DFT results

## Ba6BiP3 (P21/m)
HSE06 hybrid DFT results
calculated min. direct gap: 0.97 eV
calculated Eg^SOC: 0.78 eV

## tungsten(100)–monolayer bismuth telluride interface
r2SCAN+rVV10 results
remark: the sheet didn't stay whole
rigid work of separation: 4.01 J/m^2
vertical distance between the monolayer and the surface: 1.86 Å
work function Φ of the contact: 4.20 eV
vacuum-level shift ΔE_vac upon sheet adsorption: 0.234 eV

## Fm-3m Cu(110) on Pnma GaO2H(100)
r2SCAN+rVV10 with HSE06 band edges results
remark: this method failed a lab check: a barrier's change between two metals on one substrate
φBn: 0.738 eV
φBp: 4.79 eV

## HfTiN2 (R-3m)
r2SCAN meta-GGA results
shear elastic modulus: 179 GPa
Young modulus: 441 GPa

## Zn0.125Cd0.1875Mg0.6875S–Hg0.0625Mg0.9375S0.625Se0.375 heterointerface on a (001) Hg0.3125Mg0.6875S substrate
HSE06 + SOC results
conduction band offset (second layer relative to the first layer): -0.0425 eV
valence band offset (first layer relative to the second layer): -0.261 eV
calculated Eg(first layer): 3.68 eV
calculated Eg(second layer): 3.37 eV

## lead telluride (100)/magnesium tantalate (100)
r2SCAN+rVV10 results
work of interfacial separation: 0.492 J/m^2
shortest nearest-neighbour distance across the interface: 2.61 Å
interfacial dipole: -0.344 eV

## I-4 Cu2ZnSnS4(100) on P42/nmc ZrO2(100)
r2SCAN+rVV10 with HSE06 band edges results
valence band offset (film relative to the substrate): 3.14 eV
conduction band offset (film relative to the substrate): -1.22 eV

## sodium phosphide (0001)/zinc metatitanate (0001)
r2SCAN+rVV10 results
work of interfacial separation: 2.09 J/m^2
shortest nearest-neighbour distance across the interface: 2.29 Å
interfacial dipole: -1.94 eV